Calculated properties

ZrSnPtSeS5 [Cm] by HSE06 (remark: doubtful: it includes the strain energy of another functional's geometry) → energy of mixing from ZrSnPtS6 and ZrSnPtSe6 in the Cm structure -3.222 meV/atom